At the rev-vdW-DF2 level, RuLa (#221) (constrained to the YRu lattice) shows a density of states within about 0.2 eV of the Fermi energy of 0.742 states/eV per atom and a mean Fermi velocity ⟨vF⟩ of 5.533 10⁵ m/s.